First-principles data

Q: What does r²SCAN+rVV10+SOC give for TaNbRh₄Al₆ in No. 139?
A: The average volume per atom is 14.2 A^3/atom.

Q: What does r²SCAN give for cesium hexafluorobromate(V) in No. 166 (under biaxial strain of +1.5% in the (112̄0) plane)?
A: The computed E_g^dir is 4.238 eV.

Q: What does HSE12 give for RbLi2Sb in Fm-3m?
A: The computed energy gap is 1.90 eV.

Q: What does PBEsol give for InGa₂AlP₂N₂ in No. 25?
A: The average volume per atom is 16.3 A^3/atom.

Q: What does HSE06 give for ScBiS in No. 129 (remark: doubtful)?
A: The softest optical mode frequency at q = 0 (negative if unstable) is -115.3 cm-1.

Task: estimate the LDA result for MnPd₅ in No. 189 ([11̄00]–[112̄0] shear strain: +6.75%) (remark: not the ground state).
Answer: net spin moment 0.76 μB/atom

Q: What does GLLB-SC give for Ca₃SeC₃ in No. 187 (remark: doubtful)?
A: The effective mass of electrons is 1.25 m_0.

Q: What does r²SCAN+D3(BJ)-ATM give for MgB₂C₂ in No. 58 ([010]–[001] shear strain: +1.8%)?
A: The ε_s is 11.9.